amorphous In3GaZn2O8 with an amorphous Al2O3 overlayer, O atom (bonded to 1 H at 1.00 Å, 2 In at 2.18 to 2.30 Å and 1 Al at 2.23 Å; bonded to the added H and Al; 6.7 Å into the amorphous In3GaZn2O8 from the interface) at Al on In's site with added H (charge +1; 6.9 Å into the amorphous In3GaZn2O8 from the interface) in a stack | HSE06 ΔSCF (remark: atoms' shifts narrowly missed their lab check; one small model of the interface) | core-level O 1s binding-energy shift (relative to the same atom without the defect) 1.84 eV
dissociation of adsorbed H2 into 2 H adatoms on Mo(321) with (CH3)3CN preadsorbed at 3.0 nm⁻², supercell area of 1.67 nm² | RPBE//rev-vdW-DF2 (remark: not checked against measurements; the layer rearranges into a higher form than its reference, and a lower one may exist; an adsorbed state may be short-lived; it may split as it lands; the layer has a lower arrangement that the search missed; the search may have missed a lower arrangement of the layer) | reaction energy (each species adsorbed separately) -1.82 eV
cubic BN, (O_N–C_B) defect complex, charge 0, C3v symmetry, atom: the defect's C, with 3 N as neighbours | RPBE at r²SCAN's lattice | single-atom (Einstein) wavenumber (stiffest axis, with all other atoms held, 96-site cell, one k-point) 1041 cm-1
HCl-modified AlN(0001) (4.0 HCl adsorbed per nm², top Al initially 75% NH2-capped and 25% NH3-capped), reaction HCl(g) → HCl(surface, split or whole), 1.00 nm² supercell | r²SCAN+rVV10 (remark: not checked against measurements; the polar slab has an unscreened field) | mean reaction energy (from zero up to this coverage) -1.37 eV | mean reaction energy (from 2.0 per nm² up to this coverage) -1.17 eV
GaN(0001) with θ(Cl) = 3/4 ML, 1 ML being one per top Ga, one impact of a neutral 25 eV Kr atom, incident along the surface normal, on a trajectory passing 1.42 Å from the Cl atom 1.8 Å above the top and 0.16 Å from the Ga atom 0.1 Å below the top, substrate at 0 K, at the moment of maximum force on the projectile | r2SCAN (remark: not checked against measurements; one trajectory, not a mean) | potential energy (relative to the slab at rest and the projectile far away) 9.80 eV
the aqueous cleavage of the Si-O bond of SiF3-OSi(OH)F2 (a cluster model of SiO2) by HF with H3O⁺, 3 further explicit waters, etchant at 1 mol/L, its parts already together, associative path | r²SCAN-D4/SMD//B3LYP-D4 (remark: this method missed its lab check) | Gibbs energy of the fourth transition state relative to the separated reactants (Si-O breaks, 25 °C) 35.3 kJ/mol
θ-Al2O3, Vac_O, O site type: 3 × Al at mean 1.79 Å, spin polarization 0 μB at q = 0 and 1 μB at q = -1 | r2SCAN (remark: one charge would lose its carrier to a band; such values missed their lab check) | relaxation energy (charge 0, from the geometry of charge -1) 1.21 eV | Huang Rhys factor (charge 0, from the geometry of charge -1) 18 | effective phonon energy (charge 0, along the 0/-1 configuration coordinate) 58 meV | effective phonon energy (charge -1, along the 0/-1 configuration coordinate) 57 meV | emission width at 0 K (hole capture at charge -1) 0.70 eV
GaSb (F-43m) with Ca replacing 3.12% of the Ga atoms (5.5×10²⁰ cm⁻³), neutral-dopant supercell, cell held at the pristine r2SCAN+rVV10 lattice, point symmetry 3m at the site, spin-orbit coupling omitted | LAK on r²SCAN geometries (remark: not checked against measurements; another form is close in energy, and other methods may prefer it) | Fermi level below the valence band edge (undoped host with as many holes in jellium) 0.254 eV
Si dangling bond back-bonded to two Si and one O near the Al2O3/Si(001) interface, 0.6 Å into the Si from interface 2, the lower (001) face of Si against Al2O3, total charge 0, reaction: Si-H → H in one of that atom's back bonds | r²SCAN + harmonic transition-state theory (remark: one path at one site in one model; only H's modes are counted, with one too many at the saddle; no tunnelling; the same calculation in HSE06 missed its lab check) | kinetic isotope effect on the forward rate, hydrogen over deuterium (at 125 °C) 1.3 | kinetic isotope effect on the forward rate, hydrogen over deuterium (at 400 °C) 1.1
(101) surface of α-cristobalite SiO2 with 4.9 Q³ silanols/nm², band of the Si-O stretch of OH bonded to Si (mixed with the bend of OH bonded to Si; motion of the slab's own bonds; 5 modes per cell) at the reacting site before the step O-SiMe3* + AlMe3 → O-AlMe2* + SiMe4 (earlier: SiMe3(NMe2) binds at O-H and loses NMe2 as HNMe2), 1.6 nm² surface cell | PBEsol | mean length of the stretching bonds 1.640 Å
Rh(acac)(cod) adsorbed on Rh(211) precovered with 11.2 B per nm², 1.78 nm² cell, acac: acetylacetonate, cod: 1,5-cyclooctadiene | rev-vdW-DF2 (remark: this method missed its lab check on clean surfaces; the surface itself rearranges; the clean surface was searched harder than the layer; it binds differently on the clean surface) | change in adsorption energy from the clean surface (positive if weaker) 0.52 eV
non-crystalline Ga-Zn oxide of metal composition Ga:Zn = 2:1, O atom (bonded to 2 Ga and 1 Zn; 3.83 Å from the defect) at interstitial H (charge -1; as H on metal; nearest metals Zn at 1.6 Å, Ga at 1.9 Å, Ga at 2.9 Å, Ga at 2.9 Å and Ga at 3.0 Å) | r2SCAN (remark: such values missed their lab check; a learned potential made the glass; usually not the lowest form at this charge) | quadrupole coupling C_Q of ¹⁷O 5.35 MHz | field-gradient asymmetry η 0.23